AM05 predicts that a Si-for-Al substitution (SiAl) in cubic MoRu2Al (Fm-3m, no. 225) (1 out of 8) (remark: doubtful: it includes the strain energy of another functional's geometry) has a substitution energy E_sub of 0.22 eV.
r2SCAN gives a Mo-for-vanadium substitution (Mo_{V}) in trigonal TaVC (P-3m1, no. 164) (1 out of 8) a substitution energy E_sub of 0.35 eV.